Simulation summary

GGA-PBEsol gives Ge substituting for Si (site 2 of 2) in CaPd3Si2 (Imm2) (1 in 12) a substitution energy of 0.35 eV. HSE06 hybrid DFT predicts that N substituting for C in Sc8C3Se3O (R-3m) (1 in 6) has a substitution energy of -1.78 eV.